Calculated properties

α-quartz SiO2, Cr hopping between interstitial positions, q = 0, unpaired electrons: 4 by HSE06 -> energy barrier for migration along [0 0 1] 1.00 eV
monoclinic Se2 Y1(001) surface (P21/c, no. 14), outermost layer Se2 Y1, subsurface Se2 Y1, from the bulk band edges by HSE06 -> EA 4.27 eV
monoclinic Al2 Se3 (Cc, no. 9), Al vacancy (V_Al), 4a (0.16, 0.4, 0.49), allowed μi giving the lowest defect ΔHf by r²SCAN with HSE06 band edges (remark: further charges may be stable) -> defect formation energy at mid-gap 0.47 eV
CsCl-type CoGa(111) surface, outermost layer Co, subsurface Ga by r²SCAN -> WF 4.15 eV
cubic Al1 W3(110) surface (Pm-3n, no. 223), outermost layer half a plane of Al, subsurface W by r²SCAN -> perpendicular relaxation of the outermost aluminum atoms away from the slab's central plane -0.10 Å
monoclinic C16H12CoN6S2(201) surface (C2/c, no. 15), outermost layer H, subsurface S (out of C2HNS), H (out of C2HNS), C (out of CH), C2H, H (out of CHN), half a plane of H2N2, CN (out of CHN), C, H (out of CH), C, H, C2NS (out of C2HNS), Co, C2HN (out of C2HNS) and C, from the bulk band edges by r²SCAN+rVV10 -> EA 3.78 eV
orthorhombic Ga1 S6 Y3 (Cmc21, no. 36), Si dopant on a Ga site (Si_Ga) by r²SCAN with HSE06 band edges -> charge-state transition level (+/-) referenced to the VBM 2.71 eV, charge-state transition level (+/-) under the CBM 0.38 eV
BeS (P63mc), (11-20) surface, ending in BeS over BeS, from the bulk band edges by r²SCAN -> EA 3.00 eV
orthorhombic LaTaO4, N dopant on an O site (N_O), Wyck. 4a, frac. coords. 0 0.47 0.39 by r²SCAN with HSE06 band edges (remark: The perfect crystal gains by a distortion that a defect or a carrier set off in another calculation, so it is probably unstable at 0 K, and these numbers are for the undistorted form) -> zero-phonon energy for electron capture at a centre of charge 0 3.13 eV, lattice relaxation energy for electron capture by the 0 charge state 1.35 eV, avg. phonon energy (e⁻ capture at q = 0) 54 meV, lower bound on the HR factor for electron capture at charge 0 24.9, classical barrier for electron capture by multiphonon emission at a center of charge 0 0.59 eV, luminescence peak if a centre of charge 0 captures an electron radiatively 1.78 eV
MnPd3Pt2 (Cmmm), (131) surface, ending in MnPd3Pt2 over MnPd3Pt2 by r²SCAN -> WF 5.09 eV
tetragonal Ba2 F6 Ni1 (I4/mmm, no. 139) by r²SCAN+U -> Ni–F nearest-neighbor distance 1.94 Å, Ba–F nearest-neighbor distance 2.60 Å
Ruddlesden-Popper Sr2TiO4, Li dopant on a Sr site (Li_Sr) by HSE06 -> charge-state transition level (+/-) referenced to the VBM 0.85 eV, charge-state transition level (+/-) under the CBM 2.67 eV
monoclinic Cu2 Si1 Te3 (Cc, no. 9), Cu antisite on the Si site (Cu_Si) by r²SCAN+rVV10 with HSE06 band edges (remark: further charges may be stable) -> charge-state transition level (2-/3-) referenced to the VBM 0.72 eV, charge-state transition level (2-/3-) under the CBM 0.16 eV
bixbyite In2O3, S hopping between interstitial positions, q = +2 by RPA+ on r²SCAN's orbitals (remark: this method missed its lab check) -> E_mig for diffusion in three dimensions 1.44 eV
tetragonal Bi1 Fe1 O4(110) surface (I41md, no. 109), outermost layer 2 O, subsurface BiFe by r²SCAN -> WF 6.56 eV
CaSc2O4 (Fd-3m), O vacancy, in the growth that favours it most by r²SCAN with HSE06 band edges (remark: further charges may be stable) -> defect formation energy of the +2 charge state for EF at the valence band edge -6.58 eV, defect formation energy of the +1 charge state for EF at the valence band edge -3.64 eV, defect formation energy of the 0 charge state for EF at the valence band edge 0.51 eV
Sc3Se4 (C2/m) by r²SCAN -> Sc–Se nearest-neighbor distance 2.67 Å
monoclinic ordered Sn0.5Ge0.5Te(010) surface (Pm, no. 6), outermost layer half a plane of GeTe, subsurface SnTe, from the bulk band edges by r²SCAN+rVV10 -> EA 4.19 eV
I-Cu2WS4 (I-42m), self-trapped hole by r²SCAN+rVV10 (remark: no self-trapped carrier was found) -> EST 0.00 eV
orthorhombic Cu2 La3 Sn2(001) surface (Immm, no. 71), outermost layer La, subsurface Sn by r²SCAN -> specific surface energy 0.55 J m-2
orthorhombic Bi1 I1 O4 (Pca21, no. 29) by r²SCAN+rVV10 with HSE06 band edges -> Fermi-level limit for hole doping measured upward from the top of the valence band 1.09 eV, depth of the n-type pinning level below EC 1.30 eV
LaTmO3 (Pnma), (100) surface, ending in 2 O over LaO by r²SCAN -> specific surface energy 1.19 J m-2
Sr4Ir0.25Pd0.75O6 (R-3c), random alloy by r²SCAN -> average magnitude of the local Ir spin moment (atomic spheres) 0.47 μ_B
Ruddlesden-Popper Ba3Zr2S7(001) surface (I4/mmm, no. 139), outermost layer S, subsurface Ba by r²SCAN+rVV10 -> bulk CBM minus lowest unoccupied surface-state energy 0.15 eV, azimuthally averaged tensile surface stress 0.5 N/m